formula  space group  system  method  result
CdMgS2  #7  -  DFT-PBEsol  highest Gamma-point phonon wavenumber of the calculated cell 366.6 1/cm
In2Se  #164  (11-20) biaxial strain, ε = -0.5%  DFT (LDA)  minimum optical phonon frequency ω_min at the Γ point (imaginary modes negative) 94.10 1/cm